Q: What does HSE06 give for Cs2LiRhF6 [P-3m1] (remark: doubtful: it includes the strain energy of another functional's geometry)?
A: The E_form is -2.59 eV per atom.

Q: What does rev-vdW-DF2 give for SnGeSb [P-3m1] (remark: doubtful: it includes the strain energy of another functional's geometry)?
A: The E_form is 0.16 eV per atom.

Task: estimate the RPA@r2SCAN result for GaB3N3P [Amm2, no. 38].
Answer: E_form -0.33 eV per atom

Q: What does r2SCAN give for PtKH3 [P63/mmc, no. 194]?
A: The E_form is -0.28 eV per atom.

Q: What does r2SCAN give for Al2Mn5C3 [R-3m, no. 166]?
A: The E_form is -0.18 eV per atom.

Task: estimate the vdW-DF3-opt2 result for TaPtF6 [C2/m, no. 12] (remark: doubtful: it includes the strain energy of another functional's geometry).
Answer: E_form -2.30 eV per atom

Q: What does PBEsol give for Sn4CuLiZrHf [Pmm2, no. 25]?
A: The E_form is -0.38 eV per atom.

Task: estimate the PET-MAD-S 1.6 (machine-learned potential) result for ordered Ta0.25Nb0.75C [Pm-3m, no. 221].
Answer: E_form -0.71 eV per atom

Q: What does r2SCAN give for Hf2WS4Se2 [P3m1, no. 156] (remark: doubtful: it includes the strain energy of another functional's geometry)?
A: The E_form is -1.23 eV per atom.

Q: What does WC give for InLi6Ba2 [P-3m1, no. 164]?
A: The E_form is -0.10 eV per atom.

Task: estimate the r2SCAN+rVV10 result for Ti2Nb3Ru5 [P4/mmm].
Answer: E_form -0.48 eV per atom

Task: estimate the LDA result for AlGa4BN6 [R3, no. 146] (remark: doubtful: it includes the strain energy of another functional's geometry).
Answer: E_form -0.87 eV per atom

Task: estimate the SevenNet-0 (machine-learned potential) result for plutonium monosulphide (PuS) [P63/mmc, no. 194] (relaxed from the NiAs structure type) (remark: doubtful: it relaxed to a cell whose proportions differ from the given one's by over 8%).
Answer: E_form -1.76 eV per atom
In experiments on PuS (Fm-3m), the formation enthalpy is -105 kcal/mol (298 K).

Q: What does r2SCAN+rVV10 give for Ni6TeSe7 [Cm]?
A: The E_form is -0.26 eV per atom.

Q: What does PBEsol give for TaTi5C4 [P3m1]?
A: The E_form is -0.71 eV per atom.

Task: estimate the WC result for ScGeIO6 [P312, no. 149] (remark: doubtful: it relaxed to a cell whose proportions differ from the given one's by over 8%).
Answer: E_form -1.43 eV per atom

Q: What does PBEsol give for C6H14N2Te10 [P-1, no. 2] (remark: doubtful: it includes the strain energy of another functional's geometry)?
A: The E_form is 0.25 eV per atom.

Q: What does rVV10 give for PtSrCl6 [R-3m, no. 166]?
A: The E_form is -1.39 eV per atom.

Task: estimate the r2SCAN result for In3Cu3Pd4Ni2 [P3m1, no. 156].
Answer: E_form -0.21 eV per atom

Task: estimate the SCAN result for In4Ag3LiBa2 [P-4m2, no. 115].
Answer: E_form -0.39 eV per atom

Q: What does PET-OMat-S (machine-learned potential) give for Sr2Ni6Sn [C2/m]?
A: The E_form is -0.03 eV per atom.

Task: estimate the r2SCAN result for WHgF6 [R-3m, no. 166].
Answer: E_form -2.43 eV per atom

Q: What does r2SCAN give for Ir2RuTi [P4/mmm, no. 123]?
A: The E_form is -0.62 eV per atom.

Q: What does PET-OMat-S (machine-learned potential) give for Ge7Si2C [R3m]?
A: The E_form is 0.29 eV per atom.

Q: What does optB86b-vdW give for PbFe7 [I4/mmm, no. 139] (remark: doubtful: it includes the strain energy of another functional's geometry)?
A: The E_form is 0.21 eV per atom.

Task: estimate the HSE06 result for CaSc2CSn [P4/mmm, no. 123] (remark: doubtful: it includes the strain energy of another functional's geometry).
Answer: E_form -0.67 eV per atom

Q: What does r2SCAN give for double perovskite ReCaBa2O6 [I4/m, no. 87]?
A: The E_form is -2.77 eV per atom.

Q: What does r2SCAN give for Ir4Bi4TeS3 [R3]?
A: The E_form is -0.29 eV per atom.

Q: What does r2SCAN give for Sr3Sc3Ge2NbO14 [P321, no. 150]?
A: The E_form is -3.13 eV per atom.

Task: estimate the r2SCAN result for SnPdSe4 [C2/m, no. 12] (initial structure: C2/m) (remark: doubtful: it includes the strain energy of another functional's geometry).
Answer: E_form -0.37 eV per atom

Task: estimate the HSE06 result for BaSrGe4O6 [Amm2].
Answer: E_form -1.90 eV per atom

Task: estimate the HSE06 result for Hg3Cd3S2Se4 [P3m1, no. 156].
Answer: E_form -0.51 eV per atom